Computed values

We ran ωB97M-V//ωB97X-D3(BJ) on the gas-phase dissociative ionization e⁻ + GaMe2(NC4H8) → GaMe(NC4H8)⁺ + CH3 + 2 e⁻ (ligand: pyrrolidino) (remark: not checked against measurements) and found that its Eth (thermochemical, 0 K) is 9.24 eV.
We ran hybrid DFT (HSE06) on hydrogen interstitial (H_i) in low-density amorphous InGaZnO4, density 5.24 g/cc (averaged over 4 sites with In1Zn1 surroundings) (remark: a learned potential made the glass; not checked against measurements; in r2SCAN it would probably ionise first at some sites) and found that its minimum one-step diffusion barrier for H hopping between metal neighbors in the -1 charge state is 0.63 eV.
We ran rev-vdW-DF2 on CoH(PF3)2 on Al/Co-terminated CoAl(110) (remark: some starts fell apart, so it may be short-lived) and found that its total net Bader charge summed over the adsorbate atoms is -0.64 e, its work function shift on adsorption at 1 adsorbate per 0.91 nm² is 0.51 eV and its top harmonic vibrational frequency of the adsorbed species is 1430 cm-1.
We ran HSE06 on r2SCAN geometries on an O atom (bonded to 1 In and 2 Ga; 3.98 Å from the defect) at an O vacancy (charge +2; the missing O was bonded to 4 In and 1 Ga; nearest metals Ga at 2.2 Å, In at 2.2 Å, In at 2.4 Å, In at 2.5 Å and In at 2.6 Å) in a-InGaO (In:Ga = 3:1) (remark: such values missed their lab check; a learned potential made the glass; includes a lasting rearrangement of the glass) and found that its ¹⁷O quadrupolar coupling constant C_Q is 6.42 MHz.
We ran rev-vdW-DF2//r2SCAN+rVV10 on the reaction N-Ti(NMe2)3* + NH3 → N-Ti(NH2)(NMe2)2* + HNMe2 (co-reactant's ligand exchange; following N-H* + Ti(NMe2)4 → N-Ti(NMe2)3* + HNMe2; the grafted Ti is bonded to one NH of the surface) on β-Si3N4(0001) with mixed NH2 (6.0 per nm²) and NH (6.0 per nm²) termination (lateral cell area of 1.50 nm²) (remark: not checked against measurements) and found that its adsorption energy before reaction, E(adsorbed) − E(separated) is -0.33 eV, its net reaction energy including product desorption, from separated reactants to separated products is -0.02 eV and its energy change from separated reactants to products still adsorbed on the surface is 0.25 eV.
When a Ga atom (bonded to 4 O; 3.21 Å from the defect) at interstitial H (charge -1; as a hydroxyl; nearest metals Zn at 2.5 Å, In at 2.7 Å, In at 2.7 Å, In at 2.9 Å and Ga at 3.1 Å) in a-InGaZnO (In:Ga:Zn = 4:2:3) is calculated with HSE06 on r2SCAN geometries (remark: such values missed their lab check; a learned potential made the glass; it may ionize in a larger cell; metals trap two of the electrons, and in HSE06 such forms are almost never as stable as charge +1; the sign means little, as η is near 1), the ⁷¹Ga C_Q is -9.6 MHz.
We ran transition-state theory on r2SCAN+rVV10 on HfCl4 adsorbed on a full inhibitor layer of bis(dimethylamino)dimethylsilane (bound by SiMe2(NMe2)2 + H* → SiC4H12N* + C2H7N; 2.0 per nm²) on a-TiO2 with a surface OH coverage of 4.1 per nm² (slab cell with a surface area of 1.46 nm²) (remark: not checked against measurements; one patch of a glass that a learned potential made; with estimated vibrations) and found that its molecular desorption activation energy from the local Arrhenius slope at 250 °C is 1.28 eV, its log10 of the desorption prefactor of the molecularly adsorbed species in s⁻¹ at 250 °C is 17.8, its log10 of the molecular desorption rate constant in s⁻¹ at 150 °C is 2.6, its log10 of the molecular desorption rate constant in s⁻¹ at 250 °C is 5.5 and its log10 of the molecular desorption rate constant in s⁻¹ at 350 °C is 7.5.
We ran DFT (r2SCAN) on a Ga atom (with a share of the trapped electrons; neighbours O at 1.90, 1.93 and 2.06 Å; nearest metal Zn at 2.67 Å; 3.5 Å from the defect) at an O vacancy holding one H (charge -1; as H on metal; the missing O was bonded to 2 Ga and 1 Zn; nearest metals Ga at 1.6 Å, Zn at 2.0 Å, In at 3.0 Å, Zn at 3.2 Å and Zn at 3.4 Å) in a-InGaZnO (In:Ga:Zn = 1:1:2) (remark: such values missed their lab check; a learned potential made the glass; it may ionize in a larger cell; metals trap two of the electrons, and in HSE06 such forms are almost never as stable as charge +1; includes a lasting rearrangement of the glass; the sign means little, as η is near 1) and found that its ⁷¹Ga C_Q is 21.0 MHz and its quadrupolar asymmetry is 0.84.
We ran harmonic transition-state theory on optB88-vdW//rev-vdW-DF2 on the reaction between adsorbed NH3 and one fluorine adatom giving surface-bound NH2 and HF on the Si-terminated (011) face of MnP-structured RhSi (axes chosen so that b < a < c) (remark: the same calculation in rev-vdW-DF2 missed its lab check on barriers; the saddle is mainly another motion than the bond's breaking) and found that its log10 of the forward rate constant in s⁻¹ at 200 °C, per site at unit coverages is -1.6, its log10 of the forward rate constant in s⁻¹ at 300 °C, per site at unit coverages is 0.8, its log10 of the forward rate constant in s⁻¹ at 400 °C, per site at unit coverages is 2.5 and its log10 of the reverse rate constant in s⁻¹ at 300 °C, per site at unit coverages is 11.9.
We ran DFT (PBEsol) on O interstitial in an Ru(0001)/amorphous Al2O3/Ru(0001) stack (in the electrode, 3.5 Å from interface 1, 10.5×10¹³ cm⁻²) (remark: one site in one model) and found that its Bader charge of the O atom is -0.94 e.
When a Ga atom (bonded to 4 O; 3.10 Å from the defect) at an O vacancy holding one H (charge -1; as H on metal; the missing O was bonded to 3 Ga; nearest metals Ga at 1.6 Å, Ga at 1.8 Å, Ga at 2.1 Å, Ga at 3.4 Å and Ga at 3.6 Å) in a-InGaZnO (In:Ga:Zn = 1:3:2) is calculated with HSE06 on r2SCAN geometries (remark: such values missed their lab check; a learned potential made the glass; metals trap two of the electrons, and in HSE06 such forms are almost never as stable as charge +1), the ⁷¹Ga C_Q is 11.0 MHz.
We ran PBEsol ΔSCF on r2SCAN+rVV10 geometries on a Si atom (bonded to 3 Cl and Si) of intact adsorbed Si2Cl6 on TiSi2(001) (Strukturbericht C54, clean surface) (coverage = 0.64/nm2) (remark: its lab check passed, but had no case like this; the thin slab distorts; the surface is metastable, as it has a lower form; partly dissociated, with a bond stretched by over 18%; at best metastable, as a reacted form is lower; a bond of the surface opens) and found that its Si 2p3/2 binding energy (referenced to the Fermi level, calibrated to one measured line) is 102.11 eV and its Si 2p3/2 core-level shift with respect to the substrate line is 2.96 eV.
We ran DFT (r2SCAN) on an In atom (bonded to 6 O; to 5 O without the defect; 2.71 Å from the defect) at interstitial H (charge -1; as a hydroxyl; nearest metals Zn at 2.6 Å, In at 2.7 Å, In at 2.7 Å, In at 2.8 Å and Zn at 3.0 Å) in a-InGaZnO (In:Ga:Zn = 2:1:2) (remark: such values missed their lab check, which had only other elements; a learned potential made the glass; metals trap two of the electrons, and in HSE06 such forms are almost never as stable as charge +1; includes a lasting rearrangement of the glass) and found that its QCC C_Q for In-115 is -140 MHz and its quadrupolar asymmetry is 0.32.
We ran r2SCAN+rVV10 on monoclinic HfO2, space group P21/c, with Ce substituted on 12.5% of the cation sublattice (zero stress, one Hf28Ce4O64 special quasirandom structure (SQS)) (remark: not checked against measurements) and found that its calculated energy gap (counting any defect levels) is 2.38 eV.
We ran r2SCAN on r2SCAN+rVV10 geometries on intact adsorbed WF6 on Ir(111)-(2×2) with 0.25 ML of O in fcc sites (coverage = 0.98/nm2) (remark: partly dissociated, with a bond stretched by over 18%; a bond of the surface opens) and found that its work function (WF) of the surface with the adsorbed species is 7.09 eV.
We ran r2SCAN-D4//ωB97X-D3(BJ) on gaseous FeI2(CO)3 (name: tricarbonyldiiodoiron) (remark: not checked against measurements; a ground state's spin is unsure; probably a little low, as the bonds to iodine come out too short) and found that its vertical electron affinity (VEA) is 2.83 eV.
We ran PBEsol on r2SCAN geometries on the model's only O atom bonded to one Mo and one Si in the amorphous SiO2 in a stack of metal-insulator-metal stack (amorphous SiO2, Mo(110) electrodes, O excess of 1.8 atoms/nm²) (remark: atoms' shifts narrowly missed their lab check; one small model of the interface; the stack has a lower, rebuilt form; the shift's zero is unsure by a few tenths of an eV) and found that its initial-state O 1s binding-energy shift (relative to the mean line 3 to 5.5 Å from the metal in the amorphous SiO2) is -0.30 eV.
We ran DFT-LDA on tetragonal (P42/nmc) ZrO2 with Y on 6.25% of the cation sites and compensating vacancies on 1.56% of the O sites (clamped to the polar phase's (111) plane at 0% biaxial strain, in its own lowest orientation, one quasi-random Zr30Y2O63 cell) (remark: the same calculation in r2SCAN+rVV10 missed its lab check) and found that its mean static dielectric constant at fixed strain is 36.5, its static permittivity normal to the film at fixed strain, with its fourfold axis at about 55° to the film's normal is 34.5, its lowest principal static dielectric constant at constant strain is 22.7, its intermediate principal low-frequency dielectric constant at constant strain, ionic plus electronic is 42.0 and its maximum principal value of the clamped static dielectric tensor (constant strain) is 44.6.
When GaMe3 adsorbed on hydroxylated monoclinic HfO2(-111), with 2.3 terminal OH, 2.3 bridging OH and 2.3 H2O per nm² (molecular adsorption, coverage 0.76 nm⁻²) is calculated with rev-vdW-DF2//r2SCAN+rVV10 (remark: not checked against measurements; a bond of the surface opens), the adsorption energy (negative if bound) is -0.78 eV.
When the gas-phase reaction dmbd → CH3C(CH2)C(CH2)CH2 + H (dmbd: 2,3-dimethylbutadiene) is calculated with ωB97M(2)//PBE0-D3(BJ) (remark: not checked against measurements), the reaction enthalpy at 298 K is 382.3 kJ/mol.
When the reaction SiBr* + H* → HBr* + Si* on Si-terminated hexagonal MoSi2(10-11) is calculated with r2SCAN+rVV10//rev-vdW-DF2 (remark: not checked against measurements), the surface reaction energy ΔE, each adsorbate in its own cell is 1.47 eV.
When a surface Ge atom (bonded to Si and 3 Ge; 2.7 Å below the surface's top heavy atom; one of 3 alike) of Si0.5Ge0.5(100) with all dimers as OH–Si–Ge–H, alternating in orientation along the row is calculated with r2SCAN ΔSCF on r2SCAN+rVV10 geometries (remark: one random arrangement of the alloy; a 3p hole stands in for the 3d one), the Ge 3d5/2 core ionization energy (vacuum-level reference, calibrated using one measured peak) is 33.27 eV, the Ge 3d5/2 core-level shift with respect to the substrate line is -0.05 eV, the initial-state Ge 3d5/2 chemical shift referenced to the substrate signal is -0.08 eV and the final-state term of ΔEB(Ge 3d5/2) relative to the substrate peak is 0.03 eV.
We ran DFT (r2SCAN) on an O atom (bonded to 4 In; 3.93 Å from the defect) at an O vacancy holding one H (charge +1; as H on metal; the missing O was bonded to 3 In; nearest metals In at 2.0 Å, In at 2.1 Å, In at 2.2 Å, In at 3.2 Å and Ga at 3.6 Å) in a-InGaZnO (In:Ga:Zn = 3:1:1) (remark: not checked against measurements; a learned potential made the glass; without the cell's charged background, about 0.2 eV higher per unit of positive charge; with the core hole its sign may differ) and found that its initial-state O 1s core-level shift (CLS) from the mean O binding energy in the defect-free film is 0.03 eV and its initial-state contribution to the O 1s binding energy shift, referenced to the same atom with no defect present is 0.00 eV.
When gaseous Zn(OSiMe3)2⁺ (doublet, cation of: bis(trimethylsiloxo)zinc) is calculated with ωB97X-D3(BJ), the zero point energy (ZPE) is 6.227 eV.